Simulation summary

Crystal  Case  Functional  Remark  Initial-state O 1s core-level binding energy shift relative to the O average in the defect-free film [eV]  Initial-state O 1s core-level shift (CLS) from the same atom's binding energy in the pristine structure [eV]
amorphous InGaZnO_x (In/Ga/Zn molar ratio 3/1/1)  O atom (of a hydroxyl; neighbours In at 2.18 Å (which has 6 O), In at 2.23 Å (5 O), In at 2.32 Å (5 O); H at 0.998 Å; 1.0 Å from the defect) at interstitial H (charge +1; as a hydroxyl; nearest metals In at 2.6 Å, Ga at 2.7 Å, In at 2.7 Å, In at 2.9 Å and In at 3.0 Å)  r²SCAN  not checked against measurements; a learned potential made the glass; without the cell's charged background, about 0.2 eV higher per unit of positive charge; with the core hole its sign may differ  1.17  1.46
indium gallium oxide (amorphous, 3 In per 1 Ga)  O atom (bonded to 2 In and 1 Ga; 2.87 Å from the defect) at an O vacancy holding one H (charge +1; as H on metal; the missing O was bonded to 4 In; nearest metals In at 2.2 Å, In at 2.4 Å, In at 2.6 Å, In at 2.7 Å and Ga at 2.9 Å)  r²SCAN  not checked against measurements; a learned potential made the glass; without the cell's charged background, about 0.2 eV higher per unit of positive charge; with the core hole its sign may differ  0.41  0.14
indium gallium oxide (amorphous, 2 In per 1 Ga)  O atom (bonded to 3 In and 1 Ga; 3.86 Å from the defect) at an O vacancy holding one H (charge +1; as H on metal; the missing O was bonded to 4 In; nearest metals In at 2.0 Å, In at 2.2 Å, In at 2.3 Å, In at 2.6 Å and In at 3.6 Å)  r²SCAN  not checked against measurements; a learned potential made the glass; without the cell's charged background, about 0.2 eV higher per unit of positive charge; with the core hole its sign may differ  0.63  0.06
amorphous InGaZnO_x (In/Ga/Zn molar ratio 1/1/2)  O atom (bonded to 2 In and 2 Zn; 3.64 Å from the defect) at interstitial H (charge +1; as a hydroxyl; nearest metals Zn at 2.4 Å, Zn at 2.6 Å, Zn at 2.8 Å, Ga at 2.9 Å and In at 3.0 Å)  r²SCAN  not checked against measurements; a learned potential made the glass; includes a lasting rearrangement of the glass; without the cell's charged background, about 0.2 eV higher per unit of positive charge; with the core hole its sign may differ  -0.26  -0.27
indium gallium oxide (amorphous, 1 In per 5 Ga)  O atom (bonded to 1 In and 3 Ga; to 1 In and 2 Ga without the defect; 3.77 Å from the defect) at an O vacancy with two H 4.0 and 5.8 Å away (charge +2; as one H on metal and a hydroxyl; the missing O was bonded to 3 Ga; the metals nearest to the vacant site are Ga at 2.1 Å, Ga at 2.2 Å, Ga at 2.6 Å, Ga at 2.8 Å and Ga at 3.0 Å)  r²SCAN  not checked against measurements; a learned potential made the glass; includes a lasting rearrangement of the glass; without the cell's charged background, about 0.2 eV higher per unit of positive charge; with the core hole its sign may differ  0.60  0.99
a-InGaZnO4 (low density, 5.53 g/cc)  O atom (bonded to 1 Ga and 2 Zn; 3.21 Å from the defect) (the higher in shift of 2 such) at two interstitial H from a split H2 (charge 0; as one H on metal and a hydroxyl; the metals nearest to either H are Zn at 1.7 Å, Zn at 1.7 Å, Zn at 2.3 Å, Ga at 2.4 Å and Ga at 2.6 Å)  r²SCAN  not checked against measurements; a learned potential made the glass; with the core hole its sign may differ  0.00  0.32
amorphous Ga-Zn oxide (Ga:Zn = 5:1)  O atom (bonded to 3 Ga; 3.74 Å from the defect) at an O vacancy holding two H (charge 0; as two H on metals; the missing O was bonded to 3 Ga; nearest metals Ga at 1.7 Å, Ga at 1.9 Å, Ga at 2.3 Å, Ga at 3.3 Å and Ga at 3.4 Å)  r²SCAN  not checked against measurements; a learned potential made the glass; with the core hole its sign may differ  0.24  -0.04
gallium zinc oxide (amorphous, 1 Ga per 5 Zn)  O atom (bonded to 4 Zn; 3.81 Å from the defect) at an O vacancy (charge +2; the missing O was bonded to 1 Ga and 2 Zn; nearest metals Zn at 1.8 Å, Zn at 1.8 Å, Ga at 2.9 Å, Zn at 3.1 Å and Zn at 3.5 Å)  r²SCAN  not checked against measurements; a learned potential made the glass; without the cell's charged background, about 0.2 eV higher per unit of positive charge; with the core hole its sign may differ  0.34  0.00
amorphous InGaZnO_x (In/Ga/Zn molar ratio 3/1/2)  O atom (neighbours Ga at 1.88 Å (which has 5 O), Zn at 2.07 Å (5 O), In at 2.08 Å (5 O), Zn at 2.27 Å (5 O); 3.16 Å from the defect) at an O vacancy (charge +2; the missing O was bonded to 3 In; nearest metals In at 2.5 Å, In at 2.6 Å, In at 3.0 Å, Zn at 3.2 Å and Zn at 3.4 Å)  r²SCAN  not checked against measurements; a learned potential made the glass; without the cell's charged background, about 0.2 eV higher per unit of positive charge; with the core hole its sign may differ  0.09  -0.31
indium gallium oxide (amorphous, 1 In per 2 Ga)  O atom (bonded to 1 In and 2 Ga; 3.50 Å from the defect) at an O vacancy holding one H (charge -1; as H on metal; the missing O was bonded to 2 In and 1 Ga; nearest metals In at 1.6 Å, Ga at 1.8 Å, In at 2.5 Å, Ga at 3.1 Å and Ga at 3.3 Å)  r²SCAN  not checked against measurements; a learned potential made the glass; metals trap two of the electrons, and in HSE06 such forms are almost never as stable as charge +1; without the cell's charged background, about 0.2 eV higher per unit of positive charge; with the core hole its sign may differ  -0.57  -0.34
amorphous InGaZnO_x (In/Ga/Zn molar ratio 2/3/1)  O atom (bonded to 1 In and 2 Ga; 3.55 Å from the defect) at an O vacancy (charge 0; the missing O was bonded to 1 In and 2 Ga; nearest metals Ga at 1.6 Å, In at 1.7 Å, Ga at 2.2 Å, Zn at 2.9 Å and In at 3.1 Å)  r²SCAN  not checked against measurements; a learned potential made the glass; with the core hole its sign may differ  0.34  -0.28
gallium zinc oxide (amorphous, 2 Ga per 1 Zn)  O atom (bonded to 2 Ga and 1 Zn; 3.16 Å from the defect) at an O vacancy (charge 0; the missing O was bonded to 2 Ga and 1 Zn; nearest metals Zn at 1.6 Å, Ga at 1.7 Å, Ga at 2.4 Å, Ga at 3.1 Å and Ga at 3.2 Å)  r²SCAN  not checked against measurements; a learned potential made the glass; with the core hole its sign may differ  0.01  -0.10
indium zinc oxide (amorphous, 2 In per 1 Zn)  O atom (bonded to 2 In and 1 Zn; to 4 In without the defect; 3.06 Å from the defect) at an O vacancy holding two H (charge 0; as two H on metals; the missing O was bonded to 4 In; nearest metals In at 1.7 Å, In at 2.4 Å, In at 2.4 Å, In at 2.8 Å and Zn at 3.7 Å)  r²SCAN  not checked against measurements; a learned potential made the glass; includes a lasting rearrangement of the glass; with the core hole its sign may differ  -0.26  -0.36
amorphous InGaZnO_x (In/Ga/Zn molar ratio 2/1/2)  O atom (bonded to 3 In and 1 Zn; 3.87 Å from the defect) at an O vacancy holding one H (charge -1; as H on metal; the missing O was bonded to 3 In and 1 Zn; nearest metals In at 1.8 Å, In at 2.2 Å, Zn at 2.2 Å, In at 2.3 Å and Zn at 3.7 Å)  r²SCAN  not checked against measurements; a learned potential made the glass; it may ionize in a larger cell; metals trap two of the electrons, and in HSE06 such forms are almost never as stable as charge +1; without the cell's charged background, about 0.2 eV higher per unit of positive charge; with the core hole its sign may differ  -0.24  -0.33
amorphous Ga-Zn oxide (Ga:Zn = 1:2)  O atom (neighbours Ga at 1.84 Å (which has 4 O), Zn at 1.89 Å (4 O), Zn at 1.92 Å (4 O); H at 2.26 Å; 2.26 Å from the defect) at interstitial H (charge -1; as H on metal; nearest metals Ga at 1.5 Å, Ga at 2.6 Å, Zn at 2.9 Å, Zn at 3.0 Å and Ga at 3.1 Å)  r²SCAN  not checked against measurements; a learned potential made the glass; usually not the lowest form at this charge; includes a lasting rearrangement of the glass; without the cell's charged background, about 0.2 eV higher per unit of positive charge; with the core hole its sign may differ  -0.55  -1.78
amorphous InGaZnO_x (In/Ga/Zn molar ratio 4/1/1)  O atom (bonded to 2 In and 1 Ga; 2.85 Å from the defect) at an O vacancy holding two H (charge +2; as one H on metal and a hydroxyl; the missing O was bonded to 3 In and 1 Zn; nearest metals In at 2.1 Å, In at 2.3 Å, Zn at 2.3 Å, In at 2.6 Å and Ga at 3.3 Å)  r²SCAN  not checked against measurements; a learned potential made the glass; without the cell's charged background, about 0.2 eV higher per unit of positive charge; with the core hole its sign may differ  -0.30  0.26
indium gallium oxide (amorphous, 1 In per 1 Ga)  O atom (bonded to 1 In and 2 Ga; 3.29 Å from the defect) at an O vacancy (charge 0; the missing O was bonded to 1 In and 2 Ga; nearest metals In at 1.5 Å, Ga at 1.8 Å, Ga at 2.5 Å, Ga at 3.0 Å and Ga at 3.6 Å)  r²SCAN  not checked against measurements; a learned potential made the glass; with the core hole its sign may differ  0.07  -0.06
amorphous In-Ga-Zn oxide (In:Ga:Zn = 3:2:1)  O atom (bonded to 2 In, 1 Ga and 1 Zn; 2.47 Å from the defect) at interstitial H (charge +1; as a hydroxyl; nearest metals Ga at 2.4 Å, Ga at 2.6 Å, Ga at 2.6 Å, In at 2.6 Å and In at 2.9 Å)  r²SCAN  not checked against measurements; a learned potential made the glass; without the cell's charged background, about 0.2 eV higher per unit of positive charge; with the core hole its sign may differ  0.27  0.07
indium zinc oxide (amorphous, 1 In per 1 Zn)  O atom (bonded to 1 In and 3 Zn; 3.33 Å from the defect) at interstitial H (charge -1; as a hydroxyl; nearest metals Zn at 2.5 Å, Zn at 2.6 Å, Zn at 2.7 Å, In at 2.9 Å and Zn at 3.2 Å)  r²SCAN  not checked against measurements; a learned potential made the glass; it may ionize in a larger cell; metals trap two of the electrons, and in HSE06 such forms are almost never as stable as charge +1; without the cell's charged background, about 0.2 eV higher per unit of positive charge; with the core hole its sign may differ  0.23  -0.05
amorphous In-Zn oxide (In:Zn = 1:3)  O atom (bonded to 1 In and 3 Zn; 3.87 Å from the defect) at interstitial H (charge +1; as a hydroxyl; nearest metals Zn at 2.4 Å, Zn at 2.5 Å, Zn at 2.7 Å, In at 2.8 Å and Zn at 3.0 Å)  r²SCAN  not checked against measurements; a learned potential made the glass; without the cell's charged background, about 0.2 eV higher per unit of positive charge; with the core hole its sign may differ  0.70  0.19
indium zinc oxide (amorphous, 5 In per 1 Zn)  O atom (bonded to 3 In and 1 Zn; 3.72 Å from the defect) at interstitial H (charge -1; as a hydroxyl; nearest metals Zn at 2.4 Å, Zn at 2.4 Å, Zn at 2.5 Å, In at 2.5 Å and In at 3.1 Å)  r²SCAN  not checked against measurements; a learned potential made the glass; metals trap two of the electrons, and in HSE06 such forms are almost never as stable as charge +1; includes a lasting rearrangement of the glass; without the cell's charged background, about 0.2 eV higher per unit of positive charge; with the core hole its sign may differ  0.27  0.04
indium zinc oxide (amorphous, 1 In per 2 Zn)  O atom (bonded to 1 In and 2 Zn; to 2 In and 2 Zn without the defect; 1.74 Å from the defect) at interstitial H (charge -1; as a hydroxyl; nearest metals Zn at 2.3 Å, Zn at 2.4 Å, In at 2.8 Å, Zn at 3.0 Å and In at 3.0 Å)  r²SCAN  not checked against measurements; a learned potential made the glass; it may ionize in a larger cell; metals trap two of the electrons, and in HSE06 such forms are almost never as stable as charge +1; without the cell's charged background, about 0.2 eV higher per unit of positive charge; with the core hole its sign may differ  -0.67  -0.57
amorphous In-Zn oxide (In:Zn = 1:5)  O atom (bonded to 1 In and 3 Zn; 3.11 Å from the defect) at an O vacancy (charge +2; the missing O was bonded to 1 In and 3 Zn; nearest metals Zn at 2.0 Å, Zn at 2.2 Å, Zn at 2.5 Å, In at 2.6 Å and In at 3.3 Å)  r²SCAN  not checked against measurements; a learned potential made the glass; without the cell's charged background, about 0.2 eV higher per unit of positive charge; with the core hole its sign may differ  0.21  0.15
amorphous InGaZnO_x (In/Ga/Zn molar ratio 2/1/1)  O atom (bonded to 4 In; 2.69 Å from the defect) at interstitial H (charge -1; as a hydroxyl; nearest metals Zn at 2.6 Å, In at 2.7 Å, In at 3.0 Å, In at 3.1 Å and In at 3.1 Å)  r²SCAN  not checked against measurements; a learned potential made the glass; metals trap two of the electrons, and in HSE06 such forms are almost never as stable as charge +1; includes a lasting rearrangement of the glass; without the cell's charged background, about 0.2 eV higher per unit of positive charge; with the core hole its sign may differ  0.49  0.16